Simulation summary

Compound	Case	Theory	Shortest adsorbate–surface Hf–Ru distance [Å]	Shortest adsorbate–surface O–Ru distance [Å]	Largest adsorption-induced change in Hf-O bond length [Å]	Largest adsorption-induced change in C-O bond length [Å]	Largest adsorption-induced change in C-H bond length [Å]
Hf(OEt)4 adsorbed on bare Ru(0001)	coverage 0.63 per nm², intact	r2SCAN+rVV10	2.61	2.13	0.195	0.025	0.011